| Formula | Space group | Case | Method | Remark | Result |
|---|---|---|---|---|---|
| Zn8Te7Se | P-42m | - | HSE06 with spin-orbit coupling where it matters, averaged at 300 K, over all directions | - | direction-averaged hole mass from HSE06 0.48 mₑ |
| AlAg2BO4 | I-4, no. 82 | - | r2SCAN | - | shear modulus G 46 GPa; Young modulus 127 GPa |
| Cu2Lu2O5 | Pna2_1, no. 33 | (110) surface | r2SCAN | - | ionization potential 4.24 eV |
| Ni7Th2 | R-3m, no. 166 | (0001) surface | r2SCAN | - | surface energy γ 1.44 J m-2 |
| Hg3AsO7B | Pna2_1, no. 33 | - | DD-r2SCANH with spin-orbit coupling | - | excess of the smallest direct bandgap over the fundamental bandgap at the DD-r2SCANH level 0.11 eV |
| Co12YB6 | R-3m, no. 166 | - | r2SCAN | - | B_0 215 GPa |
| Zr4BN2 | C2/m, no. 12 | - | r2SCAN | - | heat of formation -1.34 eV/atom |
| Ni2Gd | Fd-3m, no. 227 | (311) surface | r2SCAN | - | WF 3.37 eV |
| In2CaP2 | P6_3/mmc, no. 194 | - | HSE06 | - | calculated E_g^dir 1.34 eV; calculated E_g (with SOC) 1.16 eV |
| BiSc12Al11N24 | Pm | - | HSE06 | - | average volume per atom 12.5 Å³ per atom |
| Sc2TeO6 | P321 | - | HSE06 | - | calculated E_g^dir 5.09 eV |
| alpha-Pt2Si | - | dilute limit of Rh doping | r2SCAN | - | ΔH_sol(Rh on Pt site) -1.27 eV; solution energy of Rh on the Pt site at saturation -0.06 eV; change in supercell volume on replacing one platinum atom with rhodium -1.9 Å3; solute–vacancy binding energy of Rh substituting for Pt -0.14 eV |
| Au2Pt3 | R-3m, no. 166 | - | r2SCAN | - | calculated band gap E_g 0.00 eV |
| gamma-B | - | Li substitutional (LiB) | the study of a defect (r2SCAN, against HSE06's band edges) | - | defect formation energy for a midgap Fermi level, minimized over the allowed atomic chemical potentials 2.68 eV |
| Sn2Rh | I4/mcm, no. 140 | - | r2SCAN | - | heat of formation -0.36 eV/atom |
| CuHf4Ge4 | C2/m, no. 12 | (11-2) surface | PET-MAD, on structures that it relaxed and DFT didn't | on (11−2), O next to Hf, H to Ge and Hf | dissociation barrier of adsorbed H2O (MLIP, on MLIP-relaxed structures) 0.62 eV; MLIP transition-state energy for H2O dissociation on MLIP-relaxed structures -0.50 eV |